Calculated properties

When a (010)-oriented surface of monoclinic triiron tetraselenide (#12) (6.8 Å thick film) is calculated with MACE-MPA-0 (machine-learned potential), the surface energy γ is 0.5 J m⁻².

When neutral arsenic on the phosphorus site (As_P) (next to 3 Al and 1 Ga) in ordered Ga0.25Al0.75P0.5As0.5 (#6) (32-atom supercell, referenced to the pure elements) is calculated with r²SCAN (remark: doubtful: it includes the strain energy of another functional's geometry), the ΔE_f is 0.2 eV.

We ran rev-vdW-DF2 on TaMoSe4 (#164) and found that its a is 3.377 Å and its c is 25.89 Å.

We ran GGA-PBEsol on bismuth substituting for silicon (Bi_Si) in beta-molybdenum disilicide (1 in every 18 substituted) and found that its calculated energy gap between occupied and unoccupied states is 0.000 eV.